DFT results

- ordered Hg0.5Zn0.5S in #186: TASK theoretical band gap 1.55 eV
- WTaS3Se, 2D slab: DFT-PBEsol theoretical band gap 0.00 eV
- NbMnCoAl in #216, biaxially strained by -0.5% in the (001) plane: DFT-PBEsol (remark: doubtful: the gap is so narrow that the bands may be crossed or inverted) theoretical band gap 0.04 eV
- strontium zirconate in #99, under 5 GPa: GW (G0W0 from LDA) theoretical band gap 5.39 eV
- CrMnTe2 in #164, at the lattice parameters of CrFeTe2: DFT-PBE theoretical band gap 0.00 eV
- CdHgZn2Se4 in #156, biaxially strained by +2% in the (11-20) plane: RPBE (remark: doubtful: so small a gap may close between the k-points) theoretical band gap 0.08 eV
- wurtzite aluminum nitride in #186, at the lattice parameters of GaN: hybrid DFT (HSE06) theoretical band gap 4.97 eV; vs measured: unstrained AlN (2H, P63mc): band gap 6.2 eV (300 K)
- GaHfAs2F in #187: hybrid DFT (HSE06) theoretical band gap 0.00 eV
- HfZrO4 in Pc: DFT (r2SCAN) theoretical band gap 4.45 eV
- 2H-silver gallium oxide, biaxially strained by -2.4% in the (0001) plane: HSE06@PBE theoretical band gap 1.79 eV; vs measured: unstrained AgGaO2 (β, cristobalite type): band gap 2.18 eV
- ordered TiSi0.625Ge0.375 in #6, biaxially strained by +2% in the (001) plane: DFT-PBEsol theoretical band gap 0.00 eV
- Sr3HfTi2O9 in #123: DFT-PBE theoretical band gap 1.78 eV